Simulation summary

We ran GGA-PBEsol on a neutral Fe vacancy defect (next to 4 Fe and 4 Si) in tetragonal Fe₃Si (space group P4/mmm) (32-atom cell) and found that its D(E) averaged from about 0.4 eV below to about 0.4 eV above EF is 0.856 states/eV per atom, its spin polarization near EF is 14.40 %, its total magnetization of the cell is 29.62 μB and its highest spin magnetic moment among all atomic sites is 2.381 μB.